At the LAK level, TaNi6Ge in P4/mmm shows a D(E) averaged from about 0.2 eV below to about 0.2 eV above EF of 0.500 states/eV per atom. At the DFT (PBEsol) level, HgBi2 in P-3m1 shows a D(E) averaged from about 0.2 eV below to about 0.2 eV above EF of 0.360 states/eV per atom and an average vF of 7.516 10⁵ m/s.